Computed values

Compound & Space group & System & Functional & Result \\
\hline
tetragonal Co-Pt compound Co$_{4}$Pt$_{3}$ & I4/mmm & - & PBEsol+DMFT & largest screened d-shell local moment in the paramagnetic phase 1.254 μB; maximum equal-time d-shell moment 1.785 μB; QP mass enhancement 3.066 \\
orthorhombic tantalum selenide Ta$_{2}$Se$_{5}$ & Pmmn & -2% biaxial strain in the (001) plane & rVV10 & atomic volume 31.9 Å³/atom \\
orthorhombic In$_{2}$Ga$_{2}$PAsSb$_{2}$ & Amm2 & - & MACE-MPA-0 (machine-learned potential) & bulk modulus B 50 GPa \\
rhombohedral silver barium arsenide Ag$_{4}$BaAs$_{2}$ & R$\bar{3}$m & - & SevenNet-l3i5 (machine-learned potential) & ΔE$_{f}$ -0.36 eV atom⁻¹ \\